2H-MoS2 in P6_3/mmc, Ti at the Mo position by HSE06 -> zero-phonon line energy E_ZPL for capture of a hole by the defect with charge -2 0.78 eV, relaxation energy E_rel (hole capture, initial charge -2) 0.02 eV, PL band maximum ħω_max for radiative capture of a VBM hole in charge state -2 0.77 eV, free-to-bound emission linewidth at 300 K (hole capture in charge state -2) 0.07 eV
AlLi3N2 in Ia-3, C at the N position, site 24d at 0.22 0 0.25 by r²SCAN with HSE06 band edges -> zero-phonon energy for electron capture at a centre of charge 0 2.08 eV
K3Ge(OH)S3·H2O in P-1, Sb at the Ge position by r²SCAN with HSE06 band edges (remark: further charges may be stable) -> zero-phonon line energy E_ZPL for capture of a hole by the defect with charge -1 2.30 eV, relaxation energy E_rel (hole capture, initial charge -1) 1.02 eV, average phonon energy for hole capture in charge state -1 54 meV, classical energy barrier for hole capture by multiphonon emission at charge -1 0.41 eV, PL band maximum ħω_max for radiative capture of a VBM hole in charge state -1 1.28 eV, free-to-bound emission linewidth at 300 K (hole capture in charge state -1) 0.62 eV
rock-salt CaO in Fm-3m, Co on Ca's site by r²SCAN with HSE06 band edges -> zero-phonon energy for electron capture at a centre of charge +1 3.56 eV, structural relaxation energy after a defect of charge +1 captures an electron 1.27 eV, avg. phonon energy (e⁻ capture at q = +1) 56 meV, lower bound on the electron–phonon coupling strength (Huang–Rhys S) for electron capture at defect charge +1 22.5, classical energy barrier to non-radiative electron capture by the defect in charge state +1 1.04 eV, luminescence peak if a centre of charge +1 captures an electron radiatively 2.29 eV
WIn6O12 in R-3, Cr at the In position by r²SCAN with HSE06 band edges -> zero-phonon line energy E_ZPL for capture of a hole by the defect with charge +1 1.86 eV
GaInZnO4 in R3m, W at the In position by r²SCAN with HSE06 band edges (remark: further charges may be stable) -> zero-phonon line energy E_ZPL for capture of a hole by the defect with charge +2 2.07 eV
ZrSr6O8 in Fm-3m, Nb at the Zr position by r²SCAN with HSE06 band edges (remark: further charges may be stable) -> zero-phonon line energy E_ZPL for capture of a hole by the defect with charge 0 4.61 eV
Si, interstitial C by HSE06 -> zero-phonon energy for electron capture at a centre of charge +1 0.80 eV, structural relaxation energy after a defect of charge +1 captures an electron 0.14 eV, luminescence peak if a centre of charge +1 captures an electron radiatively 0.65 eV, photoluminescence linewidth at 300 K for recombination of a conduction-band electron with the defect in charge state +1 0.24 eV
beta-TaLi3O4, W at the Ta position by r²SCAN with HSE06 band edges -> zero-phonon line energy E_ZPL for capture of a hole by the defect with charge 0 4.47 eV, relaxation energy E_rel (hole capture, initial charge 0) 1.26 eV, average phonon energy for hole capture in charge state 0 80 meV, S (Huang–Rhys, lower bound) for h⁺ capture at q = 0 15.8, classical energy barrier for hole capture by multiphonon emission at charge 0 2.06 eV, PL band maximum ħω_max for radiative capture of a VBM hole in charge state 0 3.22 eV
hexagonal CdSe, Ti at the Cd position by DD-RSH-CAM -> zero-phonon line energy E_ZPL for capture of a hole by the defect with charge 0 1.53 eV, relaxation energy E_rel (hole capture, initial charge 0) 0.39 eV, average phonon energy for hole capture in charge state 0 23 meV, PL band maximum ħω_max for radiative capture of a VBM hole in charge state 0 1.14 eV, free-to-bound emission linewidth at 300 K (hole capture in charge state 0) 0.35 eV
ZrW2O8 in P213, Nb on Zr's site by r²SCAN with HSE06 band edges -> zero-phonon line energy E_ZPL for capture of a hole by the defect with charge 0 3.89 eV
Hf2Y2O5Se2 in I4/mmm, Nb at the Hf position by r²SCAN with HSE06 band edges (remark: further charges may be stable) -> zero-phonon line energy E_ZPL for capture of a hole by the defect with charge 0 1.64 eV, relaxation energy E_rel (hole capture, initial charge 0) 0.88 eV, average phonon energy for hole capture in charge state 0 79 meV, S (Huang–Rhys, lower bound) for h⁺ capture at q = 0 11.2, classical energy barrier for hole capture by multiphonon emission at charge 0 0.16 eV, PL band maximum ħω_max for radiative capture of a VBM hole in charge state 0 0.76 eV
beta-NbBiO4, native Nb interstitial by r²SCAN with HSE06 band edges (remark: further charges may be stable) -> zero-phonon line energy E_ZPL for capture of a hole by the defect with charge +4 2.60 eV, relaxation energy E_rel (hole capture, initial charge +4) 0.79 eV, average phonon energy for hole capture in charge state +4 63 meV, S (Huang–Rhys, lower bound) for h⁺ capture at q = +4 12.5, classical energy barrier for hole capture by multiphonon emission at charge +4 1.02 eV, PL band maximum ħω_max for radiative capture of a VBM hole in charge state +4 1.80 eV
InNbO4 in C2/m, O vacancy, site 4i at 0.13 0 0.99 by r²SCAN with HSE06 band edges -> zero-phonon line energy E_ZPL for capture of a hole by the defect with charge 0 2.54 eV, relaxation energy E_rel (hole capture, initial charge 0) 1.30 eV, average phonon energy for hole capture in charge state 0 40 meV, S (Huang–Rhys, lower bound) for h⁺ capture at q = 0 32.3, classical energy barrier for hole capture by multiphonon emission at charge 0 0.30 eV, PL band maximum ħω_max for radiative capture of a VBM hole in charge state 0 1.24 eV
Nb2ZnBa3O9 in P-3m1, Nb-on-Zn antisite defect by r²SCAN with HSE06 band edges (remark: further charges may be stable) -> zero-phonon line energy E_ZPL for capture of a hole by the defect with charge +2 3.82 eV, relaxation energy E_rel (hole capture, initial charge +2) 0.81 eV, average phonon energy for hole capture in charge state +2 82 meV, S (Huang–Rhys, lower bound) for h⁺ capture at q = +2 9.9, classical energy barrier for hole capture by multiphonon emission at charge +2 2.80 eV, PL band maximum ħω_max for radiative capture of a VBM hole in charge state +2 3.01 eV
gamma-TeO2, Fe at the Te position by r²SCAN with HSE06 band edges -> zero-phonon energy for electron capture at a centre of charge 0 2.98 eV, structural relaxation energy after a defect of charge 0 captures an electron 1.28 eV, avg. phonon energy (e⁻ capture at q = 0) 76 meV, luminescence peak if a centre of charge 0 captures an electron radiatively 1.70 eV, photoluminescence linewidth at 300 K for recombination of a conduction-band electron with the defect in charge state 0 0.78 eV
B-type Sc2O3, native O interstitial by r²SCAN with HSE06 band edges -> zero-phonon energy for electron capture at a centre of charge +1 4.35 eV, structural relaxation energy after a defect of charge +1 captures an electron 1.49 eV, luminescence peak if a centre of charge +1 captures an electron radiatively 2.86 eV, photoluminescence linewidth at 300 K for recombination of a conduction-band electron with the defect in charge state +1 0.76 eV
orthorhombic BaGeO3, native Ge interstitial by r²SCAN with HSE06 band edges -> zero-phonon line energy E_ZPL for capture of a hole by the defect with charge -2 3.78 eV, relaxation energy E_rel (hole capture, initial charge -2) 1.26 eV, PL band maximum ħω_max for radiative capture of a VBM hole in charge state -2 2.52 eV, free-to-bound emission linewidth at 300 K (hole capture in charge state -2) 0.66 eV
Cd5TeS4 in I-4m2, interstitial Te by r²SCAN+rVV10 with HSE06 band edges -> zero-phonon energy for electron capture at a centre of charge +2 0.85 eV
zinc-blende GeSi in F-43m, Au on Si's site by DD-RSH-CAM -> zero-phonon line energy E_ZPL for capture of a hole by the defect with charge -1 0.61 eV, relaxation energy E_rel (hole capture, initial charge -1) 0.12 eV, average phonon energy for hole capture in charge state -1 30 meV, PL band maximum ħω_max for radiative capture of a VBM hole in charge state -1 0.49 eV, free-to-bound emission linewidth at 300 K (hole capture in charge state -1) 0.19 eV
V2Mg2O7 in P-1, vanadium-on-Mg antisite defect, site 2i at 0.07 0.29 0.58 by r²SCAN with HSE06 band edges (remark: further charges may be stable) -> zero-phonon line energy E_ZPL for capture of a hole by the defect with charge +1 2.61 eV, relaxation energy E_rel (hole capture, initial charge +1) 0.66 eV, average phonon energy for hole capture in charge state +1 78 meV, PL band maximum ħω_max for radiative capture of a VBM hole in charge state +1 1.95 eV, free-to-bound emission linewidth at 300 K (hole capture in charge state +1) 0.56 eV
RbZr2(PO4)3 in R-3c, Nb on Zr's site by r²SCAN with HSE06 band edges -> zero-phonon line energy E_ZPL for capture of a hole by the defect with charge 0 3.97 eV, relaxation energy E_rel (hole capture, initial charge 0) 1.14 eV, average phonon energy for hole capture in charge state 0 106 meV, classical energy barrier for hole capture by multiphonon emission at charge 0 1.75 eV, PL band maximum ħω_max for radiative capture of a VBM hole in charge state 0 2.83 eV, free-to-bound emission linewidth at 300 K (hole capture in charge state 0) 0.83 eV
Bi2W2O9 in Pbcn, W on Bi's site by r²SCAN with HSE06 band edges (remark: further charges may be stable) -> zero-phonon line energy E_ZPL for capture of a hole by the defect with charge +2 2.72 eV, classical energy barrier for hole capture by multiphonon emission at charge +2 1.34 eV, PL band maximum ħω_max for radiative capture of a VBM hole in charge state +2 1.99 eV
CoBO3 in R-3c, native Co interstitial by r²SCAN with HSE06 band edges (remark: further charges may be stable) -> zero-phonon line energy E_ZPL for capture of a hole by the defect with charge 0 1.84 eV, relaxation energy E_rel (hole capture, initial charge 0) 0.24 eV, average phonon energy for hole capture in charge state 0 75 meV, PL band maximum ħω_max for radiative capture of a VBM hole in charge state 0 1.59 eV, free-to-bound emission linewidth at 300 K (hole capture in charge state 0) 0.33 eV